Crystal	System	Method	Remark	Result
Ti–Pb pair (neutral atoms, isolated)	lowest electronic state found, classical scattering, repulsive part of the potential, vs. center-of-mass energy	scalar-relativistic r2SCAN	not checked against measurements	momentum-transfer cross section at 100 eV 4.95 Å²; momentum-transfer cross section at 300 eV 3.03 Å²; momentum-transfer cross section at 1000 eV 1.63 Å²; momentum-transfer cross section at 3000 eV 0.869 Å²
Ru–Sn pair (neutral atoms, isolated)	lowest electronic state found, classical scattering, repulsive part of the potential, vs. center-of-mass energy	scalar-relativistic MP2	not checked against measurements; far from CCSD(T), as second order isn't enough	momentum-transfer cross section at 100 eV 5.24 Å²
an isolated pair of neutral As and Br atoms	lowest electronic state found, classical scattering by the repulsive part of the potential, by centre-of-mass energy	scalar-relativistic r2SCAN	not checked against measurements	momentum-transfer cross section at 100 eV 4.23 Å²; momentum-transfer cross section at 300 eV 2.57 Å²; momentum-transfer cross section at 1000 eV 1.41 Å²; momentum-transfer cross section at 3000 eV 0.737 Å²
Rb–Sb pair (neutral atoms, isolated)	lowest electronic state found, classical scattering, repulsive part of the potential, vs. center-of-mass energy	scalar-relativistic ωB97M-V	not checked against measurements	momentum-transfer cross section at 100 eV 5.48 Å²; momentum-transfer cross section at 300 eV 3.35 Å²; momentum-transfer cross section at 1000 eV 1.84 Å²; momentum-transfer cross section at 3000 eV 0.961 Å²
Mo–La pair (neutral atoms, isolated)	lowest electronic state found, classical scattering, repulsive part of the potential, vs. center-of-mass energy	scalar-relativistic r2SCAN	not checked against measurements	momentum-transfer cross section at 100 eV 5.19 Å²; momentum-transfer cross section at 300 eV 3.45 Å²; momentum-transfer cross section at 1000 eV 1.94 Å²; momentum-transfer cross section at 3000 eV 1.06 Å²
an isolated pair of neutral Ag and Bi atoms	lowest electronic state found, classical scattering by the repulsive part of the potential, by centre-of-mass energy	scalar-relativistic MP2	not checked against measurements	momentum-transfer cross section at 100 eV 5.82 Å²; momentum-transfer cross section at 300 eV 3.87 Å²; momentum-transfer cross section at 1000 eV 2.23 Å²
Br–Y pair (neutral atoms, isolated)	lowest electronic state found, classical scattering, repulsive part of the potential, vs. center-of-mass energy	scalar-relativistic ωB97M-V	not checked against measurements	momentum-transfer cross section at 100 eV 4.95 Å²; momentum-transfer cross section at 300 eV 2.96 Å²; momentum-transfer cross section at 1000 eV 1.53 Å²; momentum-transfer cross section at 3000 eV 0.808 Å²
Ir–Tl pair (neutral atoms, isolated)	lowest electronic state found, classical scattering, repulsive part of the potential, vs. center-of-mass energy	scalar-relativistic r2SCAN	not checked against measurements	momentum-transfer cross section at 100 eV 5.94 Å²; momentum-transfer cross section at 300 eV 3.96 Å²; momentum-transfer cross section at 1000 eV 2.34 Å²; momentum-transfer cross section at 3000 eV 1.36 Å²
Nb–Tc pair (neutral atoms, isolated)	lowest electronic state found, classical scattering, repulsive part of the potential, vs. center-of-mass energy	scalar-relativistic MP2	not checked against measurements; less sure, as one determinant describes the pair poorly; far from CCSD(T), as second order isn't enough	momentum-transfer cross section at 100 eV 4.30 Å²; momentum-transfer cross section at 300 eV 2.96 Å²; momentum-transfer cross section at 1000 eV 1.74 Å²; momentum-transfer cross section at 3000 eV 0.917 Å²
an isolated pair of neutral Ti and Kr atoms	lowest electronic state found, classical scattering by the repulsive part of the potential, by centre-of-mass energy	scalar-relativistic LDA	not checked against measurements	momentum-transfer cross section at 100 eV 4.14 Å²; momentum-transfer cross section at 300 eV 2.47 Å²; momentum-transfer cross section at 1000 eV 1.24 Å²; momentum-transfer cross section at 3000 eV 0.604 Å²
Li–Fe pair (neutral atoms, isolated)	lowest electronic state found, classical scattering, repulsive part of the potential, vs. center-of-mass energy	scalar-relativistic ωB97M-V	not checked against measurements	momentum-transfer cross section at 100 eV 1.45 Å²; momentum-transfer cross section at 300 eV 0.730 Å²; momentum-transfer cross section at 1000 eV 0.298 Å²; momentum-transfer cross section at 3000 eV 0.113 Å²
an isolated pair of neutral Al and Bi atoms	lowest electronic state found, classical scattering by the repulsive part of the potential, by centre-of-mass energy	scalar-relativistic Hartree-Fock	not checked against measurements	momentum-transfer cross section at 100 eV 4.29 Å²; momentum-transfer cross section at 300 eV 2.61 Å²; momentum-transfer cross section at 1000 eV 1.37 Å²; momentum-transfer cross section at 3000 eV 0.678 Å²
an isolated pair of neutral Sn and Au atoms	lowest electronic state found, classical scattering by the repulsive part of the potential, by centre-of-mass energy	scalar-relativistic CCSD(T)	not checked against measurements	momentum-transfer cross section at 100 eV 5.77 Å²; momentum-transfer cross section at 300 eV 3.83 Å²
K–Hg pair (neutral atoms, isolated)	lowest electronic state found, classical scattering, repulsive part of the potential, vs. center-of-mass energy	scalar-relativistic r2SCAN	not checked against measurements	momentum-transfer cross section at 100 eV 4.66 Å²; momentum-transfer cross section at 300 eV 2.84 Å²; momentum-transfer cross section at 1000 eV 1.55 Å²; momentum-transfer cross section at 3000 eV 0.804 Å²
S–Mn pair (neutral atoms, isolated)	lowest electronic state found, classical scattering, repulsive part of the potential, vs. center-of-mass energy	scalar-relativistic LDA	not checked against measurements	momentum-transfer cross section at 100 eV 2.93 Å²; momentum-transfer cross section at 300 eV 1.79 Å²; momentum-transfer cross section at 1000 eV 0.892 Å²; momentum-transfer cross section at 3000 eV 0.411 Å²
H–Ga pair (neutral atoms, isolated)	lowest electronic state found, classical scattering, repulsive part of the potential, vs. center-of-mass energy	scalar-relativistic r2SCAN	not checked against measurements	momentum-transfer cross section at 100 eV 0.805 Å²; momentum-transfer cross section at 300 eV 0.358 Å²; momentum-transfer cross section at 1000 eV 0.130 Å²; momentum-transfer cross section at 3000 eV 0.0403 Å²
free pair of neutral zinc atoms	lowest electronic state found, classical scattering, repulsive part of the potential, vs. center-of-mass energy	scalar-relativistic r2SCAN	not checked against measurements	momentum-transfer cross section at 100 eV 3.62 Å²; momentum-transfer cross section at 300 eV 2.28 Å²; momentum-transfer cross section at 1000 eV 1.22 Å²; momentum-transfer cross section at 3000 eV 0.616 Å²
an isolated pair of neutral Ca and Tc atoms	lowest electronic state found, classical scattering by the repulsive part of the potential, by centre-of-mass energy	scalar-relativistic MP2	not checked against measurements; less sure, as one determinant describes the pair poorly; far from CCSD(T), as second order isn't enough	momentum-transfer cross section at 100 eV 3.83 Å²; momentum-transfer cross section at 300 eV 2.41 Å²; momentum-transfer cross section at 1000 eV 1.31 Å²; momentum-transfer cross section at 3000 eV 0.647 Å²
Mo–Pd pair (neutral atoms, isolated)	lowest electronic state found, classical scattering, repulsive part of the potential, vs. center-of-mass energy	scalar-relativistic r2SCAN	not checked against measurements	momentum-transfer cross section at 100 eV 4.60 Å²; momentum-transfer cross section at 300 eV 3.04 Å²; momentum-transfer cross section at 1000 eV 1.79 Å²; momentum-transfer cross section at 3000 eV 0.969 Å²
an isolated pair of neutral Sr and Ta atoms	lowest electronic state found, classical scattering by the repulsive part of the potential, by centre-of-mass energy	scalar-relativistic LDA	not checked against measurements	momentum-transfer cross section at 100 eV 5.01 Å²; momentum-transfer cross section at 300 eV 3.22 Å²; momentum-transfer cross section at 1000 eV 1.82 Å²; momentum-transfer cross section at 3000 eV 1.01 Å²
Mo–Cs pair (neutral atoms, isolated)	lowest electronic state found, classical scattering, repulsive part of the potential, vs. center-of-mass energy	scalar-relativistic ωB97M-V	not checked against measurements	momentum-transfer cross section at 100 eV 5.69 Å²; momentum-transfer cross section at 300 eV 3.60 Å²; momentum-transfer cross section at 1000 eV 1.96 Å²; momentum-transfer cross section at 3000 eV 1.06 Å²
Mg–Pt pair (neutral atoms, isolated)	lowest electronic state found, classical scattering, repulsive part of the potential, vs. center-of-mass energy	scalar-relativistic PBE0	not checked against measurements	momentum-transfer cross section at 100 eV 3.82 Å²; momentum-transfer cross section at 300 eV 2.33 Å²; momentum-transfer cross section at 1000 eV 1.21 Å²; momentum-transfer cross section at 3000 eV 0.608 Å²
an isolated pair of neutral O and Se atoms	lowest electronic state found, classical scattering by the repulsive part of the potential, by centre-of-mass energy	scalar-relativistic PBE0	not checked against measurements	momentum-transfer cross section at 100 eV 2.49 Å²; momentum-transfer cross section at 300 eV 1.50 Å²; momentum-transfer cross section at 1000 eV 0.701 Å²; momentum-transfer cross section at 3000 eV 0.312 Å²
Be–Cr pair (neutral atoms, isolated)	lowest electronic state found, classical scattering, repulsive part of the potential, vs. center-of-mass energy	scalar-relativistic Hartree-Fock	not checked against measurements	momentum-transfer cross section at 100 eV 1.76 Å²; momentum-transfer cross section at 300 eV 0.906 Å²; momentum-transfer cross section at 1000 eV 0.366 Å²; momentum-transfer cross section at 3000 eV 0.141 Å²
an isolated pair of neutral Te and Pt atoms	lowest electronic state found, classical scattering by the repulsive part of the potential, by centre-of-mass energy	scalar-relativistic PBE0	not checked against measurements	momentum-transfer cross section at 100 eV 5.69 Å²; momentum-transfer cross section at 300 eV 3.81 Å²; momentum-transfer cross section at 1000 eV 2.21 Å²; momentum-transfer cross section at 3000 eV 1.25 Å²
Pd–Cs pair (neutral atoms, isolated)	lowest electronic state found, classical scattering, repulsive part of the potential, vs. center-of-mass energy	scalar-relativistic MP2	not checked against measurements; less sure, as one determinant describes the pair poorly	momentum-transfer cross section at 1000 eV 2.04 Å²; momentum-transfer cross section at 3000 eV 1.10 Å²
Nb–Pt pair (neutral atoms, isolated)	lowest electronic state found, classical scattering, repulsive part of the potential, vs. center-of-mass energy	scalar-relativistic ωB97M-V	not checked against measurements	momentum-transfer cross section at 100 eV 4.93 Å²; momentum-transfer cross section at 300 eV 3.33 Å²; momentum-transfer cross section at 1000 eV 1.98 Å²; momentum-transfer cross section at 3000 eV 1.11 Å²
H–Ge pair (neutral atoms, isolated)	lowest electronic state found, classical scattering, repulsive part of the potential, vs. center-of-mass energy	scalar-relativistic r2SCAN	not checked against measurements	momentum-transfer cross section at 100 eV 0.844 Å²; momentum-transfer cross section at 300 eV 0.368 Å²; momentum-transfer cross section at 1000 eV 0.132 Å²; momentum-transfer cross section at 3000 eV 0.0414 Å²
an isolated pair of neutral Xe and La atoms	lowest electronic state found, classical scattering by the repulsive part of the potential, by centre-of-mass energy	scalar-relativistic ωB97M-V	not checked against measurements	momentum-transfer cross section at 100 eV 6.92 Å²; momentum-transfer cross section at 300 eV 4.13 Å²; momentum-transfer cross section at 1000 eV 2.19 Å²; momentum-transfer cross section at 3000 eV 1.15 Å²
an isolated pair of neutral Sc and Ag atoms	lowest electronic state found, classical scattering by the repulsive part of the potential, by centre-of-mass energy	scalar-relativistic r2SCAN	not checked against measurements	momentum-transfer cross section at 100 eV 4.03 Å²; momentum-transfer cross section at 300 eV 2.48 Å²; momentum-transfer cross section at 1000 eV 1.37 Å²; momentum-transfer cross section at 3000 eV 0.697 Å²
Mg–Pb pair (neutral atoms, isolated)	lowest electronic state found, classical scattering, repulsive part of the potential, vs. center-of-mass energy	scalar-relativistic PBE0	not checked against measurements	momentum-transfer cross section at 100 eV 4.13 Å²; momentum-transfer cross section at 300 eV 2.51 Å²; momentum-transfer cross section at 1000 eV 1.28 Å²; momentum-transfer cross section at 3000 eV 0.636 Å²
O–Cr pair (neutral atoms, isolated)	lowest electronic state found, classical scattering, repulsive part of the potential, vs. center-of-mass energy	scalar-relativistic LDA	not checked against measurements	momentum-transfer cross section at 100 eV 1.92 Å²; momentum-transfer cross section at 300 eV 1.16 Å²; momentum-transfer cross section at 1000 eV 0.576 Å²; momentum-transfer cross section at 3000 eV 0.241 Å²